- zinc-blende ZnS in F$\bar{4}$3m, (110)-oriented surface, 7.7 Å thick film: PBE mean NN distance 2.297 angstrom, height difference between the highest and lowest nuclei in the film 6.071 angstrom, shortest interatomic distance 2.280 angstrom
- β-NaFeO2-type zinc germanium nitride, (100)-oriented surface, 13.8 Å thick film: PBE mean NN distance 1.886 angstrom, height difference between the highest and lowest nuclei in the film 12.24 angstrom, shortest interatomic distance 1.783 angstrom
- LiZn, (001)-oriented slab, roughly 7 Å in thickness, outermost Li sites occupied by Ag: LDA mean NN distance 2.566 angstrom, thickness t measured between outermost atomic centres 6.053 angstrom, nearest-neighbor distance between a substituted site and the rest of the film 2.599 angstrom
- CuInAl in F$\bar{4}$3m, (110)-oriented surface, 4.3 Å thick film: PBE mean NN distance 2.596 angstrom, height difference between the highest and lowest nuclei in the film 2.557 angstrom, shortest interatomic distance 2.543 angstrom
- PtNiSe2 in R3m, sheet, 1 layer: PBE+D3(BJ) mean NN distance 2.371 angstrom, thickness t measured between outermost atomic centres 3.692 angstrom, a 3.634 angstrom
- HfSe in P$\bar{6}$m2, (11$\bar{2}$0)-oriented surface, 8.7 Å thick film: r2SCAN mean NN distance 2.665 angstrom, height difference between the highest and lowest nuclei in the film 7.549 angstrom, shortest interatomic distance 2.629 angstrom
- Ge$_2$SiC in Cm, (010)-oriented surface, 7.9 Å thick film: PBEsol mean NN distance 2.047 angstrom, height difference between the highest and lowest nuclei in the film 6.712 angstrom, shortest interatomic distance 1.809 angstrom
- BiSbSeTe2 in P21/m, sheet, 2 layers: PBE+D3(BJ) mean NN distance 2.897 angstrom, thickness t measured between outermost atomic centres 17.48 angstrom, average interlayer distance d 9.909 angstrom
- GeSiC in C2/m, (010)-oriented surface, 6.9 Å thick film: PBE mean NN distance 1.786 angstrom, height difference between the highest and lowest nuclei in the film 5.243 angstrom, shortest interatomic distance 1.376 angstrom
- FeTi$_2$S$_2$Se$_2$ in C2/m, (010)-oriented surface, 8.4 Å thick film: PBEsol (remark: doubtful) mean NN distance 2.280 angstrom, height difference between the highest and lowest nuclei in the film 7.275 angstrom, shortest interatomic distance 2.075 angstrom
- CaI2 in Pnnm, (001) surface, 11.4 Å film: r2SCAN mean NN distance 3.067 angstrom, height difference between the highest and lowest nuclei in the film 9.507 angstrom, shortest interatomic distance 3.013 angstrom
- PbGe in P3m1, (11$\bar{2}$0)-oriented surface, 7.8 Å thick film: PBEsol mean NN distance 2.781 angstrom, height difference between the highest and lowest nuclei in the film 6.605 angstrom, shortest interatomic distance 2.545 angstrom